Formula, System, Functional, Transition-state interatomic distance of the As–Ge bond made in the reaction [angstrom], Transition-state interatomic distance of the H–Ge bond made in the reaction [angstrom], d(As–H) at the TS (bond cleaved) [angstrom], Lower bound on the TS imaginary frequency [cm-1]
clean silicon (001) surface with a 2×1 reconstruction, "reaction AsH3(g) → AsH2* + H* (dissociative adsorption) at neighbouring atoms of two dimers in one row (bare Ge and bare Ge), 2.36 nm² cell", r²SCAN+rVV10, 2.45, 1.89, 1.79, 804